DFT results

With HSE06 ΔSCF on r2SCAN geometries, we obtain for the nearest metal to an H on metal at an O vacancy holding one H (charge -1; with two electrons trapped on metals) in amorphous In-Ga-Zn oxide (In:Ga:Zn = 3:1:1) (remark: not checked against measurements; a learned potential made the glass; without the cell's charged background, about 0.2 eV higher per unit of positive charge; most sites may ionize in a larger cell; some sites aren't minima in HSE06; some sites include a lasting rearrangement of the glass; most sites are probably less stable than at charge +1) a core-level Zn 2p binding-energy shift (relative to its element's mean in the defect-free film, mean over 14 sites where that is Zn) of -0.02 eV, a core-level Zn 2p binding-energy shift (relative to its element's mean in the defect-free film, lowest of 14 sites where that is Zn) of -0.35 eV, a core-level Zn 2p binding-energy shift (relative to its element's mean in the defect-free film, highest of 14 sites where that is Zn) of 0.90 eV, a core-level Zn 2p binding-energy shift (relative to its element's mean in the defect-free film, mean over the 9 sites where it's bonded to 3 O and 1 H) of -0.01 eV and a core-level Zn 2p binding-energy shift (relative to its element's mean in the defect-free film, mean over the 4 sites where it's bonded to 4 O and 1 H) of -0.05 eV.

With r2SCAN ΔSCF, we obtain for a Zn atom (neighbours O at 1.99, 2.01 and 2.06 Å; H at 1.56 Å; nearest metal Zn at 3.03 Å; 1.56 Å from the defect) at an O vacancy holding two H (charge 0; as two H on metals; the missing O was bonded to 3 In and 1 Zn; nearest metals In at 2.0 Å, In at 2.1 Å, Zn at 2.5 Å, In at 2.6 Å and Zn at 3.2 Å) in amorphous In-Ga-Zn oxide (In:Ga:Zn = 2:1:3) (remark: not checked against measurements; a learned potential made the glass) a core-level Zn 2p binding-energy shift (relative to its element's mean in the defect-free film) of -0.16 eV.

With r2SCAN ΔSCF, we obtain for a Zn atom (neighbours O at 1.91, 1.96, 2.03 and 2.05 Å; nearest metal Zn at 2.80 Å) in amorphous Ga-Zn oxide (Ga:Zn = 1:1) (defect-free, quenched sample 7) (remark: not checked against measurements; a learned potential made the glass) a core-level Zn 2p binding-energy shift (relative to its element's mean in the defect-free film) of -0.06 eV.

With r2SCAN ΔSCF, we obtain for a Zn atom (neighbours O at 1.97, 2.02, 2.13 and 2.24 Å; H at 1.64 Å; nearest metal Zn at 2.57 Å; 1.64 Å from the defect) at interstitial H (charge -1; as H on metal; nearest metals Zn at 1.6 Å, Zn at 1.7 Å, Zn at 2.3 Å, Zn at 2.5 Å and Ga at 2.9 Å) in amorphous GaZnO_x (Ga/Zn = 1/2) (remark: not checked against measurements; a learned potential made the glass; usually not the lowest form at this charge; without the cell's charged background, about 0.2 eV higher per unit of positive charge) a core-level Zn 2p binding-energy shift (relative to its element's mean in the defect-free film) of -0.12 eV.

Calculations on a Zn atom (neighbours O at 1.93, 1.97, 1.98 and 2.13 Å; nearest metal Zn at 2.78 Å; 2.7 Å from the defect) at interstitial H (charge +1; as a hydroxyl; nearest metals Zn at 2.5 Å, Zn at 2.5 Å, Zn at 2.7 Å, Zn at 2.7 Å and In at 2.8 Å) in amorphous InZnO_x (In/Zn = 1/2) with LAK ΔSCF on r2SCAN geometries (remark: not checked against measurements; a learned potential made the glass; without the cell's charged background, about 0.2 eV higher per unit of positive charge) yield a core-level Zn 2p binding-energy shift (relative to its element's mean in the defect-free film) of 0.40 eV.

With LAK ΔSCF on r2SCAN geometries, we obtain for a Zn atom (with a share of the trapped electrons; neighbours O at 1.94, 1.95 and 2.07 Å; nearest metal Zn at 2.42 Å; 4.34 Å from the defect) at interstitial H (charge -1; as a hydroxyl; nearest metals Zn at 2.4 Å, Zn at 2.4 Å, In at 2.6 Å, Zn at 2.7 Å and In at 2.9 Å) in amorphous InZnO_x (In/Zn = 1/5) (remark: not checked against measurements; a learned potential made the glass; it may ionize in a larger cell; metals trap two of the electrons, and in HSE06 such forms are almost never as stable as charge +1; without the cell's charged background, about 0.2 eV higher per unit of positive charge) a core-level Zn 2p binding-energy shift (relative to its element's mean in the defect-free film) of -0.02 eV.

Calculations on a Zn atom (bonded to 4 O at 1.89 to 2.02 Å; 2.6 Å from the defect's centre; 5.6 Å into the amorphous InGa3Zn2O8 from the interface) at an O vacancy (charge +2; 6.5 Å into the amorphous InGa3Zn2O8 from the interface) in a stack of amorphous Al2O3 on amorphous InGa3Zn2O8 with HSE06 ΔSCF (remark: atoms' shifts narrowly missed their lab check; one small model of the interface; includes a wider rearrangement of the stack; atoms move off their sites) yield a core-level Zn 2p binding-energy shift (relative to the same atom without the defect) of 0.83 eV.

With HSE06 ΔSCF on r2SCAN geometries, we obtain for a Zn atom (with a share of the trapped electrons; neighbours O at 2.07, 2.12 and 2.15 Å; nearest metal Ga at 2.34 Å; 3.4 Å from the defect) at interstitial H (charge -1; as a hydroxyl; nearest metals Ga at 2.3 Å, Zn at 2.5 Å, Ga at 2.5 Å, Ga at 2.8 Å and Zn at 3.0 Å) in amorphous mixed oxide of indium, gallium and zinc in the atomic proportions 1:1:2 (remark: not checked against measurements; a learned potential made the glass; metals trap two of the electrons, and in HSE06 such forms are almost never as stable as charge +1; includes a lasting rearrangement of the glass; without the cell's charged background, about 0.2 eV higher per unit of positive charge) a core-level Zn 2p binding-energy shift (relative to its element's mean in the defect-free film) of 0.35 eV.

Calculations on a Zn atom (neighbours O at 1.97, 2.02 and 2.10 Å; H at 1.68 Å; nearest metal Ga at 3.01 Å; 1.68 Å from the defect) at interstitial H (charge -1; as H on metal; nearest metals Zn at 1.7 Å, Ga at 1.9 Å, Ga at 2.8 Å, In at 2.8 Å and Zn at 2.9 Å) in amorphous mixed oxide of indium, gallium and zinc in the atomic proportions 1:3:6 with r2SCAN ΔSCF (remark: not checked against measurements; a learned potential made the glass; usually not the lowest form at this charge; without the cell's charged background, about 0.2 eV higher per unit of positive charge) yield a core-level Zn 2p binding-energy shift (relative to its element's mean in the defect-free film) of 0.10 eV.

Calculations on a Zn atom (neighbours O at 1.89, 1.93, 1.96 and 2.06 Å; nearest metal Zn at 2.68 Å; 2.51 Å from the defect) at interstitial H (charge +1; as a hydroxyl; nearest metals Zn at 2.3 Å, Zn at 2.5 Å, Zn at 2.5 Å, Zn at 2.5 Å and In at 2.6 Å) in amorphous In-Zn oxide (In:Zn = 1:3) with HSE06 ΔSCF on r2SCAN geometries (remark: not checked against measurements; a learned potential made the glass; without the cell's charged background, about 0.2 eV higher per unit of positive charge) yield a core-level Zn 2p binding-energy shift (relative to its element's mean in the defect-free film) of 0.34 eV.

Calculations on a Zn atom (neighbours O at 2.03, 2.03, 2.05, 2.06 and 2.11 Å; nearest metal Ga at 2.77 Å; 2.63 Å from the defect) at interstitial H (charge +1; as a hydroxyl; nearest metals Ga at 2.4 Å, Zn at 2.5 Å, Zn at 2.6 Å, Ga at 2.7 Å and Ga at 3.0 Å) in amorphous Ga-Zn oxide (Ga:Zn = 2:1) with HSE06 ΔSCF on r2SCAN geometries (remark: not checked against measurements; a learned potential made the glass; includes a lasting rearrangement of the glass; without the cell's charged background, about 0.2 eV higher per unit of positive charge) yield a core-level Zn 2p binding-energy shift (relative to its element's mean in the defect-free film) of -0.30 eV.

With PBEsol ΔSCF on HSE06 geometries, we obtain for a Zn atom (bonded to 1 N at 1.90 Å and 3 O at 1.96 to 2.18 Å; bonded to the added N; 0.1 Å into the amorphous Al2O3 from the interface) at an O vacancy with 2 N in place of 2 O beside it (charge 0; 0.7 Å into the amorphous Al2O3 from the interface) in a stack of amorphous InGaZn$_{4}$O$_{7}$ capped with amorphous Al$_{2}$O$_{3}$ (remark: atoms' shifts narrowly missed their lab check; one small model of the interface; includes a wider rearrangement of the stack; atoms move off their sites; includes this model's interface dipole) a core-level Zn 2p binding-energy shift (relative to the mean line inside the amorphous InGaZn4O7 without the defect) of 0.44 eV, an initial-state part of the Zn 2p shift (relative to the mean line inside the amorphous InGaZn4O7 without the defect) of 0.57 eV and a final-state (screening) part of the Zn 2p shift (relative to the mean line inside the amorphous InGaZn4O7 without the defect) of -0.13 eV.

Calculations on a pair made of the hydrogen interstitial and the hydrogen interstitial in sphalerite (zinc sulfide) (charge 0, atom: Zn with 4 S at 2.32 to 2.34 Å, 4.4 Å from the defect) with HSE06 ΔSCF on r2SCAN geometries (remark: such values missed their lab check, which had only other elements) yield a core-level Zn 2p binding-energy shift (relative to the perfect crystal) of -0.03 eV.

With LAK ΔSCF on r2SCAN geometries, we obtain for a Zn atom (neighbours O at 1.92, 1.93, 1.97 and 1.99 Å; nearest metal Zn at 2.90 Å; 2.46 Å from the defect) at interstitial H (charge +1; as a hydroxyl; nearest metals Zn at 2.4 Å, Zn at 2.5 Å, Zn at 2.5 Å, Zn at 2.7 Å and In at 3.2 Å) in amorphous mixed oxide of indium, gallium and zinc in the atomic proportions 1:1:4 (remark: not checked against measurements; a learned potential made the glass; without the cell's charged background, about 0.2 eV higher per unit of positive charge) a core-level Zn 2p binding-energy shift (relative to its element's mean in the defect-free film) of 0.08 eV.

Calculations on a Zn atom (neighbours O at 1.90, 1.92 and 2.01 Å; H at 1.66 Å; nearest metal Zn at 2.98 Å; 1.66 Å from the defect) at an O vacancy holding two H (charge +2; as one H on metal and a hydroxyl; the missing O was bonded to 3 In and 1 Zn; nearest metals Zn at 1.8 Å, In at 2.2 Å, In at 2.3 Å, In at 2.8 Å and In at 3.0 Å) in amorphous InZnO_x (In/Zn = 1/1) with HSE06 ΔSCF on r2SCAN geometries (remark: not checked against measurements; a learned potential made the glass; without the cell's charged background, about 0.2 eV higher per unit of positive charge) yield a core-level Zn 2p binding-energy shift (relative to its element's mean in the defect-free film) of 0.95 eV.

Calculations on an aluminum-for-zinc substitution in zinc blende ZnSe (charge +1, atom: Zn with 4 Se at 2.44 to 2.51 Å, 4.0 Å from the defect) with r2SCAN ΔSCF (remark: such values missed their lab check, which had only other elements) yield a core-level Zn 2p binding-energy shift (relative to the perfect crystal) of 0.40 eV, an initial-state part of the Zn 2p shift (relative to the perfect crystal) of 0.39 eV and a final-state (screening) part of the Zn 2p shift (relative to the perfect crystal) of 0.01 eV.

Calculations on a Zn atom (neighbours O at 1.86, 1.98, 2.05 and 2.12 Å; nearest metal Ga at 2.50 Å; 2.67 Å from the defect) at an O vacancy (charge +2; the missing O was bonded to 1 Ga and 2 Zn; nearest metals Zn at 2.0 Å, Zn at 2.7 Å, Ga at 2.7 Å, Zn at 2.8 Å and Zn at 3.0 Å) in amorphous Ga-Zn oxide (Ga:Zn = 1:5) with HSE06 ΔSCF on r2SCAN geometries (remark: not checked against measurements; a learned potential made the glass; includes a lasting rearrangement of the glass; without the cell's charged background, about 0.2 eV higher per unit of positive charge) yield a core-level Zn 2p binding-energy shift (relative to its element's mean in the defect-free film) of 0.53 eV.

Calculations on a Zn atom (neighbours O at 2.08, 2.09, 2.13, 2.27 and 2.33 Å; H at 1.73 Å; nearest metal In at 2.88 Å; 1.73 Å from the defect) at two interstitial H from a split H2 (charge 0; as one H on metal and a hydroxyl; the metals nearest to either H are Zn at 1.7 Å, Zn at 2.0 Å, In at 2.5 Å, In at 2.6 Å and In at 2.6 Å) in amorphous In-Ga-Zn oxide (In:Ga:Zn = 5:1:3) with HSE06 ΔSCF on r2SCAN geometries (remark: not checked against measurements; a learned potential made the glass) yield a core-level Zn 2p binding-energy shift (relative to its element's mean in the defect-free film) of -0.15 eV.

With HSE06 ΔSCF on r2SCAN geometries, we obtain for a random atom in amorphous In-Ga-Zn oxide (In:Ga:Zn = 1:3:2) (defect-free) (remark: not checked against measurements; a learned potential made the glass) a core-level Zn 2p binding-energy shift (relative to its element's mean in the defect-free film, mean over 16 sites) of -0.04 eV, a core-level Zn 2p binding-energy shift (relative to its element's mean in the defect-free film, lowest of 16 sites) of -0.47 eV, a core-level Zn 2p binding-energy shift (relative to its element's mean in the defect-free film, highest of 16 sites) of 0.36 eV, a scatter (1σ) of the core-level Zn 2p binding-energy shift (over 16 sites) of 0.23 eV and a core-level Zn 2p binding-energy shift (relative to its element's mean in the defect-free film, mean over the 9 sites where it's bonded to 4 O) of -0.01 eV.

Calculations on a Zn atom (neighbours O at 1.84, 1.85 and 1.98 Å; nearest metal In at 3.07 Å; 3.83 Å from the defect) at an O vacancy (charge +2; the missing O was bonded to 1 In and 2 Ga; nearest metals Ga at 2.1 Å, In at 2.1 Å, Ga at 2.6 Å, Ga at 3.0 Å and In at 3.5 Å) in amorphous mixed oxide of indium, gallium and zinc in the atomic proportions 1:4:1 with LAK ΔSCF on r2SCAN geometries (remark: not checked against measurements; a learned potential made the glass; without the cell's charged background, about 0.2 eV higher per unit of positive charge) yield a core-level Zn 2p binding-energy shift (relative to its element's mean in the defect-free film) of 0.68 eV.

Calculations on a Zn atom (neighbours O at 1.95, 1.96 and 2.03 Å; H at 1.63 Å; nearest metal Ga at 2.90 Å; 1.63 Å from the defect) at an O vacancy holding one H (charge -1; as H on metal; the missing O was bonded to 1 In and 2 Zn; nearest metals Zn at 1.8 Å, Zn at 2.0 Å, In at 2.1 Å, In at 3.3 Å and Ga at 3.4 Å) in amorphous mixed oxide of indium, gallium and zinc in the atomic proportions 3:1:2 with LAK ΔSCF on r2SCAN geometries (remark: not checked against measurements; a learned potential made the glass; it may ionize in a larger cell; metals trap two of the electrons, and in HSE06 such forms are almost never as stable as charge +1; without the cell's charged background, about 0.2 eV higher per unit of positive charge) yield a core-level Zn 2p binding-energy shift (relative to its element's mean in the defect-free film) of 0.49 eV.

Calculations on a Zn atom (bonded to 4 O at 1.94 to 2.05 Å; 2.9 Å from the defect's centre; 0.3 Å into the amorphous InGaZnO4 from the interface) at C on O's site with added H (charge +7; 2.8 Å into the amorphous InGaZnO4 from the interface) in a stack of amorphous InGaZnO$_{4}$ capped with amorphous Al$_{2}$O$_{3}$ with r2SCAN ΔSCF on HSE06 geometries (remark: atoms' shifts narrowly missed their lab check; one small model of the interface; includes a wider rearrangement of the stack; an unsure alignment; atoms move off their sites) yield a core-level Zn 2p binding-energy shift (relative to the same atom without the defect) of 2.38 eV.